Computed values

## HfO2:Si (6.25 cat%) in the monoclinic P21/c phase, clamped to the polar phase's (001) plane at 0% biaxial strain, in its own lowest orientation, one quasi-random Hf30Si2O64 cell
r2SCAN+rVV10 results
effective coordination number (ECN) of Si: 4.7
average first-shell bond length of Si: 1.739 Å
effective coordination number (ECN) of Hf: 6.5
average first-shell bond length of Hf: 2.106 Å
effective coordination number (ECN) of O: 3.1
average first-shell bond length of O: 2.064 Å